Calculated properties

Compound	Symmetry	System	Theory	Result
BaS	Pm-3m	-	the study of doping limits (r2SCAN, against HSE06's band edges)	p-type doping limit above the valence-band top 0.47 eV; n-type doping limit below the conduction-band bottom 0.26 eV; higher doping limit 0.47 eV
Zr<sub>4</sub>O	R-3	helium interstitial	r2SCAN meta-GGA	binding energy of one added He atom -2.43 eV; volume that one added He atom takes up 6.3 Å³; change of the cell's net moment with one He atom added 0.00 μB
(1 1 4)-oriented RuWV<sub>6</sub> surface	I4/mmm	-	r2SCAN meta-GGA	work function 4.76 eV
Bi<sub>2</sub>Na	P4/nmm	-	r2SCAN+rVV10	net moment 0.00 μB/atom
Ga<sub>2</sub>SrO<sub>4</sub>	P2<sub>1</sub>	-	HSE06 hybrid DFT	net moment 0.00 μB/atom
PdMgCa	Pnma	-	r2SCAN meta-GGA	shear modulus 24 GPa; Young's modulus 62 GPa
GaPbF<sub>7</sub>	P2<sub>1</sub>/c	-	r2SCAN+rVV10	density-of-states mass of the electrons 0.46 mₑ; density-of-states mass of the holes 17.19 mₑ; electrons' least distance to the next band, among the states near their edge 0.63 eV; electron mass in the lightest direction 0.42 mₑ; electron mass in the heaviest direction 0.51 mₑ; distance from the electrons' edge to the other spin's 0.00 eV
FeTeS	Pmn2<sub>1</sub>	-	r2SCAN meta-GGA	net moment 0.00 μB/atom